We ran r2SCAN on interstitial Zn at the Sb core of the 90° Shockley partial in GaSb in F-43m (Burgers vector 1/6⟨112⟩, line along ⟨110⟩, glide plane (111), core structure: glide set, with the double-period reconstruction, one defect per 17.3 Å of line) and found that its distance from Zn to its nearest atom (at the core, charge -2) is 2.33 Å, its Löwdin charge of Zn (at the core, charge -2) is 1.12 e, its distance of its best site from the core's centre (charge -2) is 1.6 Å and its excess Voronoi volume of its best site in the clean core (charge -2) is 4.3 %.
When Zn substituting for Ga at the Ga-core 60° perfect dislocation in AsGa in #216 (Burgers vector 1/2⟨110⟩, line along ⟨110⟩, glide plane (111), core structure: glide set, with a 5/7 ring and a single period, one defect per 16.0 Å of line) is calculated with r2SCAN, the distance from Zn to its nearest atom (in the bulk, charge -1) is 2.43 Å and the Löwdin charge of Zn (in the bulk, charge -1) is 1.26 e.